Sr2FeZrO6 (Fm-3m) was studied in r2SCAN+U, where its electric field gradient (EFG) Vzz at strontium nuclei equals 0.00 ×10²¹ V/m², its electric field gradient (EFG) Vzz at oxygen nuclei equals 5.76 ×10²¹ V/m², its quadrupole asymmetry parameter for oxygen equals 0.01, its magnitude of the O quadrupole coupling constant equals 3.57 MHz and its maximum oxygen nuclear quadrupole resonance (NQR) frequency equals 1.07 MHz. Within r2SCAN, CaCrIrO6 (P-31c) is found to have an electric field gradient (EFG) Vzz at calcium nuclei of -1.10 ×10²¹ V/m², a quadrupole asymmetry parameter for calcium of 0.42, a magnitude of the Ca quadrupole coupling constant of 1.08 MHz, a maximum calcium nuclear quadrupole resonance (NQR) frequency of 0.227 MHz, an electric field gradient (EFG) Vzz at chromium nuclei of 0.71 ×10²¹ V/m² and a quadrupole asymmetry parameter for chromium of 0.60.